First-principles data

When gold on a lattice site neighboring sulfur on a lattice site in diamond cubic Si [Fd-3m] (energetically preferred configuration in each charge state) is calculated with HSE, the charge-state -1 relaxation volume, Fermi level pinned to the valence band edge is 1.9 Å^3, the relaxation volume of the defect with charge -1, electron chemical potential at the CBM is 4.7 Å^3, the change in formation energy per unit tensile biaxial strain in the (001) plane for charge state -1 with the Fermi level at the valence band maximum is -14 meV/%, the dE_f/dε for uniaxial stress ∥ [110] (ε > 0 in tension, q = -1, E_F = E_VBM, min. over orientations) is -10 meV/% and the max ∂E_form/∂ε for [110] uniaxial stress, tension positive, maximum taken over orientations, charge state q = -1, ε_F = VBM is -3 meV/%.

When HCOOH* → COOH* + H* on Ir(111) precovered with 3.9 CO/nm² (supercell area of 1.03 nm²) is calculated with harmonic transition-state theory on r2SCAN+rVV10//rev-vdW-DF2 (remark: the same calculation in rev-vdW-DF2 missed its lab check on clean surfaces' barriers), the log10 of the forward rate constant in s⁻¹ at 200 °C is 5.3, the log10 of the forward rate constant in s⁻¹ at 300 °C is 6.6, the log10 of the forward rate constant in s⁻¹ at 400 °C is 7.5 and the log10 of the reverse rate constant in s⁻¹ at 300 °C, per site at unit coverages is 0.9.

We ran DD-PBE0 on HSE06 geometries on fluorine replacing oxygen neighboring tin replacing hafnium in monoclinic HfO₂ (charge 0, spin 1/2, on the O site with 3 Hf at a mean 2.08 Å, about C1 symmetry, nucleus: O with 2 Hf at 2.01 to 2.10 Å and 1 Sn at 2.05 Å, 2.05 Å from the atom with the most spin) (remark: this charge is never the stable one) and found that its isotropic part of the ¹⁷O hyperfine tensor is -71.1 MHz, its ¹⁷O anisotropic HFCC A_aniso (A∥ = A_iso + 2A_aniso) is -11.5 MHz, its e²qQ/h for ¹⁷O is -2.27 MHz and its net spin within the atom's Voronoi cell is 0.074 electrons.

When a Nb monomer at a close-packed step on V(110) is calculated with RPBE (remark: the same calculation in r2SCAN+rVV10 missed its lab check on metal adatoms; the program warned about an electronic state), the adsorption energy at the base of the step, with respect to an isolated atom (negative means binding) is -6.259 eV.